Calculated properties

gas-phase ion-pair formation e⁻ + Hdmae → dmae⁺ (rearranged) + H⁻ + e⁻, parent molecule: 2-dimethylaminoethanol, dmae: 2-dimethylaminoethoxyl radical
functional: CCSD(T)//ωB97X-D3(BJ)
remark: not checked against measurements
thermochemical threshold energy at 0 K: 8.53 eV

zinc-blende Si$_{0.5}$Ge$_{0.5}$ (space group F-43m, #216), B replacing Ge complexed with a H interstitial defect, an ordered alloy, charge -1, spin 1/2, about C3v symmetry, nucleus: B with 1 H at 1.32 Å and 3 Si at 2.05 Å, part of the defect, 3.06 Å from the atom with the most spin
functional: HSE
remark: this charge is never the stable one; probably depends on the cell's size; in a test radical the isotropic part was over 25% off the all-electron value
principal ¹¹B hyperfine value (smallest in size): 64.7 MHz
principal ¹¹B hyperfine value (middle in size): 64.7 MHz
principal ¹¹B hyperfine value (largest in size): 87.3 MHz
core-polarization part of the isotropic ¹¹B hyperfine coupling: -8.75 MHz

baddeleyite (zirconia), Os replacing Zr, μ$_{tot}$(q = +1) = 3 μB, μ$_{tot}$(q = 0) = 2 μB
functional: HISS
remark: such values missed their lab check
relaxation energy (charge +1, from the geometry of charge 0): 0.93 eV
Huang Rhys factor (charge +1, from the geometry of charge 0): 15
effective phonon energy (charge +1, along the +1/0 configuration coordinate): 54 meV
relaxation energy (charge 0, from the geometry of charge +1): 0.93 eV
Huang Rhys factor (charge 0, from the geometry of charge +1): 16
effective phonon energy (charge 0, along the +1/0 configuration coordinate): 53 meV

amorphous InGaZnO4 of low density (5.24 g/cm³), Ga atom (bonded to 4 O; 3.24 Å from the defect) at an O vacancy holding one H (charge +1; as H on metal; the missing O was bonded to 1 In and 2 Zn; nearest metals Zn at 1.8 Å, In at 2.2 Å, Zn at 2.9 Å, Ga at 3.1 Å and Ga at 3.2 Å)
functional: r²SCAN
remark: not checked against measurements; a learned potential made the glass; without the cell's charged background, about 0.2 eV higher per unit of positive charge; with the core hole its sign may differ
initial-state Ga 1s binding-energy shift (relative to its element's mean in the defect-free film): -0.07 eV
initial-state Ga 1s binding-energy shift (relative to the same atom without the defect): 0.29 eV

alpha-alumina (space group R-3c, #167), Cu interstitial defect, +2 charge state, S = 1/2, near-Ci symmetry
functional: r2SCAN on HSE06 geometries
net spin on all the Al atoms: 0.00 electrons
net spin on all the Cu atoms: 0.63 electrons
net spin on all the O atoms: 0.37 electrons

the aqueous half-reaction [SnF4(H2O)2] + 2 e⁻ ⇌ [SnF4]²⁻ + 2 H2O
functional: ωB97M-V/C-PCM//B3LYP-D4 with no outer waters and a literature proton hydration energy
remark: the same calculation in ωB97M-V/SMD missed its lab check
standard reduction potential vs SHE: -0.05 V

Pt$_{2}$LuSi$_{2}$ (space group I4/mmm, #139), r2SCAN lattice parameters and atomic positions
functional: PBEsol + Boltzmann transport with a constant relaxation time
remark: the same calculation in r2SCAN missed its lab check on Hall coefficients for a constant mean free path; a component's sign depends on the scattering that is assumed
ordinary weak-field Hall coefficient at 295 K (negative if electron-like) (field along a): 1.84 ×10⁻¹⁰ m³/C
ordinary weak-field Hall coefficient at 295 K (negative if electron-like) (field along c): -0.562 ×10⁻¹⁰ m³/C
ordinary weak-field Hall coefficient at 295 K (negative if electron-like) (averaged over directions): 1.04 ×10⁻¹⁰ m³/C

Al$_{2}$BaSi$_{2}$ (space group I4/mmm, #139), r2SCAN lattice parameters and atomic positions
functional: r2SCAN + Boltzmann transport with a constant mean free path
remark: this method missed its lab check; a component's sign depends on the scattering that is assumed
ordinary weak-field Hall coefficient at 295 K (negative if electron-like) (field along a): 13.8 ×10⁻¹⁰ m³/C
ordinary weak-field Hall coefficient at 295 K (negative if electron-like) (field along c): 3.52 ×10⁻¹⁰ m³/C
ordinary weak-field Hall coefficient at 295 K (negative if electron-like) (averaged over directions): 10.4 ×10⁻¹⁰ m³/C

α-cristobalite SiO2(101) with 4.9 single silanols per nm², etch step (*O)2SnF2 + H2O(g) → (*O)SnF2(OH) + *OH (H2O breaking the Sn-O back bond; once the site has reacted with 1 HF; Sn in place of the reacting Si atom; the site also has a dative bond to *OH), 1.63 nm² cell
functional: r2SCAN+rVV10
zero-point correction to the adsorption energy before reaction: 0.11 eV
zero-point correction to the reaction energy (from the separated reactants to the product): 0.07 eV

MoOI$_{2}$(ads) → MoI$_{2}$(ads) + O(ads) on the Mo(321) surface
functional: harmonic transition-state theory on r2SCAN+rVV10//rev-vdW-DF2
remark: the same calculation in rev-vdW-DF2 missed its lab check on barriers; the barrier may be far too high, as the path may not begin at the reactant's lowest pose
log10 of the backward rate constant in s⁻¹ (300 °C, per site at unit coverages): 4.3

first transition state in the aqueous cleavage of the Si-O bond of Si(OSiH3)2(CH3)-OSiH3 (a cluster model of a low-k organosilicate) by F⁻ with NH4⁺, 3 further explicit waters, etchant at 1 mol/L, its parts already together, associative path; at this point: Si-F forms
functional: B3LYP-D4/C-PCM
Si-O distance (bond to the leaving group): 1.656 Å
magnitude of the imaginary frequency: 110 cm-1
Si-F distance (forming bond): 2.160 Å
angle between the forming bond and the bond to the leaving group: 81 degrees

pristine copper (111) substrate, O atom (bonded to C, and to Cu of the surface) of intact adsorbed HCOOH, coverage 1.14 × 10¹⁴ cm⁻²
functional: r2SCAN ΔSCF on r2SCAN+rVV10 geometries
core-level O 1s binding energy (from the Fermi level, calibrated to one measured line): 532.27 eV

bare W(110), Mo atom (in C5MoO5; bonded to 5 C, and to 4 W of the surface) of the adsorbed product of the step Mo(CO)6 → Mo(CO)5* + CO*, coverage 0.88 per nm²
functional: PBEsol ΔSCF on r2SCAN+rVV10 geometries
remark: not checked against measurements; the product may have lower forms; less sure for a transition metal in a compound
core-level Mo 3d5/2 binding-energy shift (relative to Mo bonded to 6 C in gaseous hexacarbonylmolybdenum, after adding the adsorbate-free surface's work function): -2.26 eV

nickel disilicide (space group Fm-3m, #225), unsupported nanowire of diameter 1.05 nm with its axis along [100], made, wire stoichiometry Ni$_{12}$Si$_{24}$, 36 atoms in the 1D unit cell, temperature 300 K, axial current flow
functional: RPBE on rescaled r2SCAN geometries
remark: not checked against measurements
ballistic conductance: 5.20 G₀
ballistic conductance per cross-sectional area: 0.448 ×10¹⁵ S/m²
ratio to the bulk's ballistic conductance per area: 0.788
ratio to the bulk's conductivity (at the same constant relaxation time): 0.492

chlorine transfer from adsorbed Al(N(CH$_{3}$)$_{2}$)Cl to the Al/Rh-terminated RhAl(110) surface leaving adsorbed Al(N(CH$_{3}$)$_{2}$)
functional: r2SCAN+rVV10//rev-vdW-DF2
remark: the same calculation in rev-vdW-DF2 missed its lab check
activation barrier from the adsorbed reactant: 0.64 eV

rearranged, initially bare monoclinic HfO$_{2}$(001) surface at an adsorbed HBr coverage of 2.8 nm⁻², reaction HBr(g) → HBr(surface, split or whole), periodic surface cell, 1.05 nm² in area
functional: HSE06//r2SCAN+rVV10
remark: not checked against measurements
mean reaction energy (from zero up to this coverage): -1.77 eV
mean reaction energy (from 0.9 per nm² up to this coverage): -1.40 eV

second intermediate in the aqueous cleavage of the Si-N bond of SiH(NH2)2-NHSiH3 (a cluster model of hydrogen-rich nitride or polysilazane) by water (helped by H3PO4), 3 further explicit waters, etchant at 1 mol/L, associative path; at this point: adduct
functional: ωB97M-V/SMD//B3LYP-D4
Si-N Wiberg bond order (bond to the leaving group): 0.81
intrinsic atomic orbital charge on the central Si: 1.52 e
intrinsic atomic orbital charge on the leaving N: -1.18 e
Si-O Wiberg bond order (new bond): 0.65

zinc-blende InAs (space group F-43m), Ca on In's site, charge -1, no free-carrier scattering, 1e20 defects/cm³
functional: HSE06 (partly with r2SCAN force constants) + T-matrix and Boltzmann transport
remark: the same calculation in r2SCAN missed its lab check on dopants that give free carriers
lattice thermal conductivity at 300 K (with only the defect's mass change): 22.8 W/(m K)

Rh thermal ALD on Rh(111) (precursor: Rh(C5H4Et)(CO)2, reactant: NH$_{3}$), doses: 10 Pa for 2 s then 100 Pa for 10 s, with 5 s purges
functional: a mean-field microkinetic model on r2SCAN+rVV10//rev-vdW-DF2 (worse than guessing on published processes)
remark: this model missed its lab check; the model has no sink for the precursor's carbon, so any that stays limits growth; the slab's lower magnetic state isn't used; no growth of Rh, with solid C favoured; that may be false, as this functional puts deposition too far uphill
net Rh growth per cycle (200 °C): 0.00 atoms/nm²
net Rh growth per cycle (300 °C): 0.00 atoms/nm²
net Rh growth per cycle (400 °C): 0.13 atoms/nm²

Hf$_{0.5}$Zr$_{0.5}$O$_{2}$:Ce (12.5 cat%) in the monoclinic P21/c phase, fully relaxed, single Hf$_{14}$Zr$_{14}$Ce$_{4}$O$_{64}$ SQS
functional: HSE
mean static permittivity (at fixed strain): 19.8
lowest principal static permittivity (at fixed strain): 17.2
middle principal static permittivity (at fixed strain): 20.2
highest principal static permittivity (at fixed strain): 22.0

diamond cubic Si (space group Fd-3m), N on Si's site, in its lowest form at each charge
functional: DD-r2SCAN
relaxation volume (charge +1, Fermi level at the valence band top): -25.8 Å³
relaxation volume (charge +1, Fermi level at the conduction band bottom): -28.5 Å³
slope of the formation energy with tensile biaxial strain in the (001) plane (charge +1, Fermi level at the valence band top): 201 meV/%
slope of the formation energy with tensile strain under uniaxial stress along [110] (charge +1, Fermi level at the valence band top): 94 meV/%

Si$_{36}$N$_{22}$C$_{28}$H$_{54}$ model of a-SiCN:H at 39 at% H, reaction Si-CH3 + HCl → Si-Cl + CH4 of one molecule with one Si-CH3 bond, at one 1.87 Å bond picked as typical, with the attacked Si bonded to 4 C, and the leaving C to 3 H and 1 Si at angles of 111°, 111° and 112° to the bond, in the product
functional: r2SCAN+rVV10
remark: the glass is a bond-switching model
Bader charge of the attacked Si: 2.82 e
Bader charge of the molecule's Cl: -0.79 e

In-Ga-O in the amorphous phase (In:Ga at. ratio 1:1), hydroxyl's H at an O vacancy holding two H (charge +2)
functional: r²SCAN
remark: such values missed their lab check, which had only other elements; a learned potential made the glass; some sites aren't minima in HSE06
size of the quadrupole coupling C_Q of ²H (mean over 4 sites): 0.243 MHz
size of the quadrupole coupling C_Q of ²H (lowest of 4 sites): 0.190 MHz
size of the quadrupole coupling C_Q of ²H (highest of 4 sites): 0.283 MHz
scatter (1σ) of the size of the quadrupole coupling C_Q of ²H (over 4 sites): 0.039 MHz

In$_{3}$Pd$_{2}$ (space group P-3m1, #164)
functional: r²SCAN
remark: not checked against measurements
share of the projected density of states at the Fermi level (Pd s orbitals): 2 %
share of the projected density of states at the Fermi level (Pd p orbitals): 3 %
share of the projected density of states at the Fermi level (Pd d orbitals): 29 %
share of the projected density of states at the Fermi level (In s orbitals): 12 %
share of the projected density of states at the Fermi level (In p orbitals): 54 %
share of the projected density of states at the Fermi level (In d orbitals): 1 %

In-Zn-O in the amorphous phase (In:Zn at. ratio 1:3), In atom (with a share of the trapped electrons; neighbours O at 2.12, 2.14, 2.27 and 2.38 Å; nearest metal Zn at 2.61 Å; 5.52 Å from the defect) at interstitial H (charge -1; as a hydroxyl; nearest metals In at 2.3 Å, Zn at 2.4 Å, Zn at 2.6 Å, In at 2.7 Å and Zn at 2.7 Å)
functional: r²SCAN
remark: not checked against measurements; a learned potential made the glass; it may ionize in a larger cell; metals trap two of the electrons, and in HSE06 such forms are almost never as stable as charge +1; without the cell's charged background, about 0.2 eV higher per unit of positive charge; with the core hole its sign may differ
initial-state In 1s binding-energy shift (relative to its element's mean in the defect-free film): 0.09 eV
initial-state In 1s binding-energy shift (relative to the same atom without the defect): -0.10 eV

tetragonal (P42/nmc) Hf0.5Zr0.5O2 with Y on 6.25% of the cation sites, compensating vacancies on 1.56% of the O sites and uncompensated vacancies on 3.12% of the O sites, stress-free, one quasi-random Hf15Zr15Y2O61 cell
functional: GGA-PBEsol
remark: the same calculation in r2SCAN+rVV10 missed its lab check
mean static permittivity (at fixed strain): 41.9
lowest principal static permittivity (at fixed strain): 23.0
middle principal static permittivity (at fixed strain): 50.6
highest principal static permittivity (at fixed strain): 52.0

fragmentation of gas-phase SiCl(OH)$_{3}$⁺ to OH⁺ and neutral SiCl(OH)$_{2}$
functional: ωB97M-V//ωB97X-D3(BJ)
remark: not checked against measurements
dissociation energy at 0 K: 7.79 eV

substitutional Sr_Hf defect at the (010) 180° domain wall of Pca2_1 Hf$_{0.5}$Zr$_{0.5}$O$_{2}$, sign change of the tetragonal order parameter at a locally Pbca wall, polar sheets in register, layer-by-layer cation order along c, charge -2 defect at (x, y, z) = (0, 0, 0) of the nonpolar parent cell, one every 53 Å² of wall, O crosses the metal plane during wall migration
functional: HSE06 on r2SCAN+rVV10 geometries
remark: not checked against measurements; uncorrected for its images' field, which can attract the wall
barrier for the wall to step through the defect (easier direction): 0.915 eV
barrier for the wall to step through the defect (harder direction): 0.981 eV
highest overall climb for the wall to pass the defect (easier direction): 0.963 eV
highest overall climb for the wall to pass the defect (harder direction): 1.074 eV

ligand redistribution GeCl$_{4}$(g) + Al(C$_{2}$H$_{5}$)$_{3}$(g) → GeCl$_{3}$CH$_{2}$CH$_{3}$(g) + Al(C$_{2}$H$_{5}$)$_{2}$Cl(g)
functional: ωB97X-D3(BJ)
reaction entropy at 298 K and 1 bar: 16.5 J/(mol K)
zero-point contribution to the reaction enthalpy: 5.5 kJ/mol

N_O in a-In$_{2}$O$_{3}$, former O site (4 × In, originally 2.15, 2.17, 2.20, 2.33 Å), E$_{F}$ at CB edge, vs. 1/2 N$_{2}$ and 1/2 O$_{2}$
functional: HSE
remark: a learned potential made the glass; not checked against measurements, and a related check on crystals missed; one site in one model
formation energy (charge +1): 5.21 eV
formation energy (charge -1): 4.10 eV

wurtzite ZnO with Be on 33.3% of the cation sites, stress-free, one quasi-random Zn32Be16O48 cell
functional: r2SCAN+rVV10
remark: this method missed its lab check
optical permittivity perpendicular to c: 3.75
optical permittivity along c: 3.83

bare Ru(0001), ordered monolayer of the carboxylic acid C5H10O2 (R-COOH → RCOO* + ½ H2, R = butyl), 3.97 molecules per nm², 1 per cell
functional: BEEF-vdW on rev-vdW-DF2 geometries
remark: not checked against measurements
reaction energy per molecule (from the uncoated surface and the gas, negative if favourable): -1.24 eV
work function of the uncoated surface: 5.23 eV